Simulation summary

SnAuCu (F-43m, no. 216), (110) facet, 8.6 Å thick film | r²SCAN (remark: doubtful) | N(E) within ~0.2 eV of E_F: 0.335 states/eV per atom
α-tin monoxide, Br substituting for O, 1 in every 16 substituted | LDA | N(E) within ~0.4 eV of E_F: 0.101 states/eV per atom
Zn2MgS3 (P31m, no. 157), P substituting for S (next to 4 Zn), 1 in every 18 substituted | LDA (remark: doubtful: the moment doesn't fit the electron count, so bands are partly filled on this k-mesh) | cell spin magnetic moment: 0.528 Bohr magnetons | largest on-site spin moment: 0.201 Bohr magnetons
CsVMo2O8, (10-10) film, about 15 Å thick, with Cr for the outermost Mo | GGA-PBEsol | mean nearest-neighbour (NN) spacing: 1.827 Å | height difference Δz between the highest and lowest atoms: 12.53 Å | minimum distance d_min from a substitution site to any atom in the rest of the slab: 1.593 Å
Nb2Ti3CN4 (I4mm, no. 107), neutral N vacancy (site 2 of 4), 50-atom supercell, elemental reference states | GGA-PBEsol | formation energy: 2.70 eV
Pb8Se3Te5 (Pmm2), neutral Te vacancy (site 3 of 3), 32-atom cell, from the pure elements | r²SCAN | formation energy: 2.43 eV
AgSn (I4/m) | r²SCAN | atomic volume: 22.5 Å³ per atom
Fe2Y3Ge7 (P2/m, no. 10), neutral Ge vacancy (site 2 of 4), 24-atom host supercell | r²SCAN | greatest distance moved by any host atom: 0.172 Å